Simulation summary

At the r²SCAN+rVV10 level, Rb4AgAuP2 in C2/m shows an electric field gradient Vzz at Rb of -3.35 ×10²¹ V/m², a ηQ(Rb) of 0.46, a magnitude of CQ(Rb) of 10.8 MHz, a highest pure quadrupole resonance frequency of rubidium of 5.59 MHz, an electric field gradient Vzz at Ag of -24.2 ×10²¹ V/m² and a ηQ(Ag) of 0.15.